Computed values

With DFT-HSE06, we obtain for Sb on Si's site next to Te on Si's site in diamond cubic Si in Fd-3m (charge 0, spin 1/2, about C3v symmetry, nucleus: Si with 4 Si at 2.36 Å, 4.48 Å from the atom with the most spin, mean of 3 alike) (remark: the cell is far too small for this state; the isotropic part lacks core polarization) a ²⁹Si principal hyperfine coupling constant (smallest in magnitude) of -14.9 MHz, a median-magnitude eigenvalue of A(²⁹Si) of -14.9 MHz and a silicon-29 hyperfine interaction along the principal axis of strongest coupling of -15.3 MHz.

Calculations on a pair made of a C interstitial and Sc replacing Si in 4H-carborundum (4H polytype, charge -2, spin 1/2, on the quasi-cubic site of Si, about Cs symmetry, nucleus: Si with 4 C at 1.86 to 1.89 Å, 4.41 Å from the atom with the most spin, mean of 2 alike) with DFT-HSE06 (remark: the isotropic part lacks core polarization) yield a ²⁹Si principal hyperfine coupling constant (smallest in magnitude) of -10.7 MHz, a median-magnitude eigenvalue of A(²⁹Si) of -10.8 MHz and a silicon-29 hyperfine interaction along the principal axis of strongest coupling of -15.2 MHz.

Calculations on La on Zr's site next to a vacancy of O in ZrSiO4 in I41/amd (charge -2, spin 1/2, about Cs symmetry, nucleus: Si with 3 O at 1.69 to 1.72 Å, 3.03 Å from the atom with the most spin) with DFT-HSE06 (remark: the isotropic part lacks core polarization) yield a ²⁹Si principal hyperfine coupling constant (smallest in magnitude) of -109 MHz, a median-magnitude eigenvalue of A(²⁹Si) of -118 MHz and a silicon-29 hyperfine interaction along the principal axis of strongest coupling of -141 MHz.

With DFT-HSE06, we obtain for a vanadium interstitial in zinc-blende GeSi in F-43m, cubic (an ordered alloy, charge 0, spin 1/2, about C3v symmetry, nucleus: Si with 4 Ge at 2.40 Å, 9.93 Å from the atom with the most spin, mean of 3 alike) (remark: the ground state is unsure; the isotropic part lacks core polarization) a ²⁹Si principal hyperfine coupling constant (smallest in magnitude) of 6.45 MHz, a median-magnitude eigenvalue of A(²⁹Si) of 6.83 MHz and a silicon-29 hyperfine interaction along the principal axis of strongest coupling of 7.11 MHz.